Simulation summary

According to PBEsol+DMFT, Si substituting for Sb in Mn2Ni9Sb (P4/mmm) (1 in 4) has a largest lasting moment of a d shell in the paramagnet of 3.411 μB and a largest instantaneous moment of a d shell of 3.599 μB. According to PBEsol+DMFT, tetragonal perovskite NbSrO3 (I4/mcm) has a largest lasting moment of a d shell in the paramagnet of 0.154 μB, a largest instantaneous moment of a d shell of 1.494 μB and a mass enhancement of the quasiparticles of 1.224.